DFT results

Q: What does r²SCAN give for Nb$_6$MoGe$_3$B$_8$ in No. 156?
A: The V/N is 12 Å^3/atom.

Q: What does r²SCAN give for Li$_7$N$_2$H in No. 187?
A: The density is 1.17 g/cm3 and the formation energy ΔE$_{cp}$ relative to the most competing phases is 59 meV per atom.

Q: What does r²SCAN give for ScBe$_2$B$_2$C in No. 139?
A: The computed band gap is 0.0 eV.

Task: estimate the r²SCAN result for NaLiSnTeO$_6$ in No. 146.
Answer: CBM effective mass 0.46 m0

Q: What does r²SCAN+rVV10 give for Zr2AlC MAX phase in P63/mmc?
A: The net spin moment is 0.0 μ_B/atom.

Task: estimate the r²SCAN+rVV10 result for K$_2$CuGaP$_2$ in No. 59.
Answer: E$_f$ -0.5 eV atom⁻¹

Q: What does r²SCAN give for Ca$_2$Pd$_2$Cu in No. 71?
A: The E$_f$ is -0.6 eV atom⁻¹.

Task: estimate the r²SCAN result for SrCaRh$_4$ in No. 216.
Answer: density 8.16 g/cm3, formation energy ΔE$_{cp}$ relative to the most competing phases 18 meV per atom, E$_{coh}$ 4.62 eV atom⁻¹ and density of states at the Fermi level 1.21 per eV per atom